{"formula": "RhAsO4", "sg": "Cmmm", "xc": "r2SCAN", "density of states within about 0.2 eV of the Fermi level [states/eV per atom]": 0.093}
{"formula": "PdHf2N", "sg": "P63/mmc", "xc": "vdW-DF-cx", "remark": "doubtful: it includes the strain energy of another functional's geometry", "formation energy [eV/atom]": -1.30}
{"formula": "MgBa2O3", "sg": "Immm", "xc": "PBEsol+D3(BJ)", "electron effective mass [m_e]": 0.48}
{"formula": "ordered In0.75Al0.25As0.5Sb0.5", "sg": "P3m1", "xc": "MACE-MPA-0+D3(BJ) (machine-learned potential)", "shear modulus (Hill average) [GPa]": 17.91, "Young's modulus (Hill average) [GPa]": 47.94, "elastic constant C11 [GPa]": 71.33, "elastic constant C12 [GPa]": 40.50, "elastic constant C13 [GPa]": 30.64, "elastic constant C33 [GPa]": 101.3}
{"formula": "MgSe", "sg": "R3m", "xc": "PBEsol", "static dielectric constant": 7.3}
{"formula": "Cu2SrTe2", "sg": "I4/mmm", "case": "-2.4% uniaxial strain along [100]", "xc": "r2SCAN", "volume [Å³/atom]": 24.1}
{"formula": "AlAgSiS4", "sg": "I-4", "case": "+1% biaxial strain in the (001) plane", "xc": "r2SCAN+D4", "static dielectric constant": 7.4}
{"formula": "IrBaGe", "sg": "P4/nmm", "xc": "SevenNet-0 (machine-learned potential)", "remark": "without LO-TO splitting", "highest zone-center phonon [cm-1]": 228}
{"formula": "SrAsH", "sg": "P21/m", "xc": "AFQMC", "cohesive energy [eV/atom]": 3.151}
{"formula": "MgScIrCu", "sg": "F-43m", "xc": "LDA", "density of states within about 0.2 eV of the Fermi level [states/eV per atom]": 0.539, "mean Fermi velocity [10⁵ m/s]": 5.107}
{"formula": "NbAlO4", "sg": "F-43m", "case": "at 6 GPa", "xc": "PBEsol", "static dielectric constant": 3.8, "experiment": "NbAlO4 (C2/m) at ambient pressure: static permittivity = 12 (ceramic, at microwave frequency)"}
{"formula": "ZrMg5", "sg": "P2/m", "xc": "PBEsol", "volume [Å³/atom]": 21.9}
{"formula": "AgLaOSe", "sg": "P4/nmm", "xc": "r2SCAN+D3(BJ)", "static dielectric constant": 20.2}
{"formula": "CuAg2", "sg": "P63/mmc", "xc": "HSE06", "theoretical band gap [eV]": 0.00}
{"formula": "Ni5Pt", "sg": "P-6m2", "case": "+0.75% biaxial strain in the (0001) plane", "xc": "PET-OMat-S (machine-learned potential)", "energy relative to the unstrained cell [meV/atom]": 1.590, "mean in-plane stress, positive in tension [GPa]": 2.817}
{"formula": "ThNBr", "sg": "P4/nmm", "case": "-1.5% biaxial strain in the (001) plane", "xc": "HSE06", "remark": "doubtful: it relaxed to a cell whose proportions differ from the given one's by over 8%", "volume [Å³/atom]": 24.2}
{"formula": "Al7P6As", "sg": "R3m", "xc": "r2SCAN", "lowest optical phonon at the zone centre (negative if imaginary) [cm⁻¹]": 54.07, "mean lattice thermal conductivity at 300 K [W/(m K)]": 58.13, "lattice thermal conductivity across the c axis at 300 K [W/(m K)]": 69.89, "lattice thermal conductivity along the c axis at 300 K [W/(m K)]": 34.62, "mean lattice thermal conductivity at 300 K with a single isotope of each element [W/(m K)]": 58.13}
{"formula": "Cu3Au-type Ni3Pt", "case": "+0.5% biaxial strain in the (001) plane", "xc": "r2SCAN", "remark": "without LO-TO splitting", "highest zone-center phonon [cm-1]": 254}
{"formula": "Rb5CuSb2", "sg": "R-3m", "xc": "PET-OMat-S+D3(BJ) (machine-learned potential)", "lowest optical phonon at the zone centre (negative if imaginary) [cm⁻¹]": 33.96}
{"formula": "GaZnLa", "sg": "Imm2", "xc": "HSE03+SOC", "volume [Å³/atom]": 22.9}
{"formula": "ordered Sc0.5Ga0.25Al0.25N", "sg": "I-4", "xc": "LDA", "remark": "doubtful: it includes the strain energy of another functional's geometry", "formation energy [eV/atom]": -1.51}
{"formula": "ordered Al1.5Ga0.5SbBi", "sg": "Fmm2", "xc": "PBEsol", "shear modulus (Hill average) [GPa]": 25.78, "Young's modulus (Hill average) [GPa]": 65.46, "highest zone-centre vibration of the computed cell [cm⁻¹]": 312.5, "energy of mixing from Ga2SbBi and Al2SbBi in the P-4m2 structure [meV/atom]": 3.497, "Poisson's ratio (Hill average)": 0.270, "longitudinal speed of sound in a polycrystal [km/s]": 3.841}
{"formula": "Mg2Cd3HgSe6", "sg": "P3m1", "xc": "PET-OMat-S (machine-learned potential)", "shear modulus (Hill average) [GPa]": 15.25, "Young's modulus (Hill average) [GPa]": 41.04, "elastic constant C11 [GPa]": 69.23, "elastic constant C12 [GPa]": 34.34, "elastic constant C13 [GPa]": 29.62, "elastic constant C33 [GPa]": 72.20}
{"formula": "TiHf2N", "sg": "Cmmm", "xc": "PBEsol", "density of states within about 0.2 eV of the Fermi level [states/eV per atom]": 0.602, "mean Fermi velocity [10⁵ m/s]": 3.248, "Drude plasma energy (mean over directions) [eV]": 3.566, "resistivity times mean free path, ρλ (mean over directions) [10⁻¹⁶ Ω m²]": 14.95}